DFT results

Sr2HfNbO6 in I4/m, #87 ((100) biaxial strain, ε_∥ = -2.25%, ε_⊥ = 0) was studied in PET-OMat-S (machine-learned potential), where its strain energy E_s equals 17.66 meV/atom and its direction-averaged in-plane stress σ_ip (positive for tension) equals -9.636 GPa.
Within PET-MAD-S 1.6 (machine-learned potential), ordered Si0.5Ge0.5 in Pmna, #53 ((001) biaxial strain, ε_∥ = -3%, ε_⊥ = 0) is found to have a strain energy E_s of 22.99 meV/atom and a direction-averaged in-plane stress σ_ip (positive for tension) of -6.174 GPa.
AgCuSnSe3 in Cm, #8 (-1.5% axial strain in the [100] direction) was studied in PBE+D3, where its strain energy E_s equals 0.993 meV/atom and its uniaxial stress (tension positive) equals -0.870 GPa.
cubic antimony sesquioxide (-0.5% isotropic strain within the (001) plane) was studied in rev-vdW-DF2, where its strain energy E_s equals 0.240 meV/atom and its direction-averaged in-plane stress σ_ip (positive for tension) equals -0.261 GPa.
Within LDA, Sn2Ge2SeSTe2 in Pm (-1.5% biaxial strain in the (001) plane) (remark: doubtful) is found to have a strain energy E_s of 3.078 meV/atom.
ordered W0.125Mo0.875N in P2/m, #10 (+0.5% isotropic strain within the (100) plane) was studied in SevenNet-0 (machine-learned potential), where its strain energy E_s equals 0.917 meV/atom and its direction-averaged in-plane stress σ_ip (positive for tension) equals 2.872 GPa.
Within MACE-MPA-0 (machine-learned potential), SrRuO3 in C2/m (+2% biaxial strain in the (100) plane) is found to have a strain energy E_s of 2.098 meV/atom and a direction-averaged in-plane stress σ_ip (positive for tension) of 1.346 GPa.
Within MACE-MPA-0 (machine-learned potential), zinc telluride in F-43m, #216 (-1.5% axial strain in the [110] direction) is found to have a strain energy E_s of 1.211 meV/atom and a uniaxial stress (tension positive) of -0.869 GPa.